Calculated properties

| Formula | System | Method | Remark | C_Q (e²qQ/h) of ¹¹⁵In [MHz] | Quadrupolar asymmetry parameter ηQ |
|---|---|---|---|---|---|
| low-density amorphous structure of InGaZnO4 at 5.53 grams per cubic centimetre | In atom (bonded to 6 O; 3.34 Å from the defect) at an O vacancy (charge +2; the missing O was bonded to 2 In and 2 Zn; nearest metals In at 2.0 Å, Zn at 2.5 Å, In at 2.6 Å, Zn at 3.1 Å and Zn at 3.3 Å) | DFT-r2SCAN | such values missed their lab check, which had only other elements; a learned potential made the glass; includes a lasting rearrangement of the glass | -269 | 0.40 |